First-principles data

## silicon (100) surface in the 2×1 reconstruction with one fluorine atom at each end of every dimer, etch step (*Si)2(*SiF)SiF + F2(g) → (*Si)2SiF2 + *SiF2 (F2 breaking the Si-Si dimer bond; doped with As; As in place of a subsurface Si, two bonds from the site), simulation box with 1.18 nm² in-plane area
HSE06-D3(BJ)//r2SCAN+rVV10 results
remark: a state is metallic, and so sensitive to the k-mesh; its electronic state is in doubt; its k-points omit Γ, so the gap may be too wide
calculated band gap of the thin slab before the reaction step, including surface states: 0.00 eV